Computed values

According to ωB97M-V/SMD//B3LYP-D4 with no outer waters, aqueous [Cd(C2H3O2)(H2O)6]⁺ (pentagonal bipyramidal, singlet, ligand bound by 1 carboxyl O; ligand, in any protonation state: acetate) has an IAO net charge q(Cd) of 1.58 e, an intrinsic atomic orbital charge on the acetate ligand of -0.77 e, an average IAO charge per water ligand of 0.03 e and a charge of the most positive hydrogen atom in the intrinsic atomic orbital basis of 0.432 e.

According to ωB97M-V/SMD//B3LYP-D4 with no outer waters, aqueous [Cd(C2O4)(H2O)4] (octahedral, singlet, ligand bound by 2 carboxyl O; ligand, in any protonation state: oxalate) has an IAO net charge q(Cd) of 1.59 e, an intrinsic atomic orbital charge on the oxalate ligand of -1.83 e, an average IAO charge per water ligand of 0.06 e and a charge of the most positive hydrogen atom in the intrinsic atomic orbital basis of 0.432 e.

At the ωB97M-V/SMD//B3LYP-D4 with no outer waters level, Cd(CH₂N₅)(H₂O)₅⁺ (aq) (distorted octahedral, singlet, ligand bound by 1 ring N; ligand, in any protonation state: 5-aminotetrazolate) shows an IAO net charge q(Cd) of 1.58 e, an intrinsic atomic orbital charge on the 5-aminotetrazolate ligand of -0.79 e, an average IAO charge per water ligand of 0.04 e and a charge of the most positive hydrogen atom in the intrinsic atomic orbital basis of 0.434 e.

At the ωB97M-V/SMD//B3LYP-D4 with no outer waters level, the [Cd(C₄H₄O₆)(H₂O)₅] species in an aqueous medium (capped trigonal prismatic, singlet, ligand bound by 1 alcohol OH and 1 carboxyl O, protonated at alcohol O and coordinated alcohol O; ligand, in any protonation state: L-tartrate) shows an IAO net charge q(Cd) of 1.59 e, an intrinsic atomic orbital charge on the L-tartrate ligand of -1.75 e, an average IAO charge per water ligand of 0.03 e and a charge of the most positive hydrogen atom in the intrinsic atomic orbital basis of 0.429 e.